Calculations on Pt2Cu3Au3 [Pm] (Pm order with 43% unlike pairs) with TM (remark: doubtful: it includes the strain energy of another functional's geometry) yield a heat of formation of 0.00 eV per atom.